DFT results

Within r2SCAN, Nb2MoOs (space group Fm-3m) is found to have a ΔH_f of -0.32 eV atom⁻¹.